Simulation summary

## Ba2(AsO4)F in C2/m
r²SCAN+rVV10 results
volume: 16.4 Å³/atom

## NiIn2O5 in P-1
r²SCAN+U results
volume: 11.9 Å³/atom

## Ti2TcO6 in P21/c
HSE06 results
mean altermagnetic splitting in HSE06: 0.060 eV

## Nb2Fe3Zn in P63/mmc
r2SCAN results
shear modulus: 75 GPa
Young's modulus: 196 GPa

## ScNi in Cmcm
r2SCAN results
density: 5.28 g/cm³
cohesive energy: 4.78 eV/atom
states at Fermi level: 0.724 per eV per atom

## TaWO5 in Pba2
r²SCAN+U results
volume: 12.4 Å³/atom

## W3Al8 in C2/m, (31-2) surface
r2SCAN results
work function: 4.58 eV

## Zr2CoRh5 in P4/mmm
r2SCAN results
magnetic moment: 0.00 μB/atom

## MnNi3Al4 in R-3m, double counting: fixed, bands: pbesol, kelvin: 600
PBEsol+DMFT at 600 K with a fixed double counting results
magnetic ions' share of the states at the poorer edge of the gap by DMFT, taken as 0 if there is no gap or a wide band sets it: 0.00 %
mean lasting moment of the Mn atoms by DMFT: 3.47 μB

## GdBi3O6 in Cm
r²SCAN+rVV10 results
volume: 16.9 Å³/atom

## ordered Sr0.5Ca0.5SiF6 in R-3m
r2SCAN results
formation energy: -3.77 eV/atom

## IrO(OH) in Pnma
r²SCAN+rVV10 results
density: 10.80 g/cm³
cohesive energy: 4.71 eV/atom